First-principles data

amorphous InGaZnO4 quenched at 270 K/ps, Zn atom (bonded to 3 O; to 4 O without the defect; 1.83 Å from the defect) at an O vacancy (charge 0; the missing O was bonded to 1 In, 1 Ga and 2 Zn; nearest metals Zn at 1.8 Å, Ga at 1.9 Å, In at 2.0 Å, Zn at 2.5 Å and Zn at 3.7 Å); r²SCAN (remark: not checked against measurements; a learned potential made the glass; with the core hole its sign may differ); Zn 1s XPS binding energy shift (initial-state approximation) referenced to the mean of all Zn sites in the defect-free film 0.58 eV; initial-state chemical shift of the Zn 1s XPS binding energy from the same atom's defect-free value 0.65 eV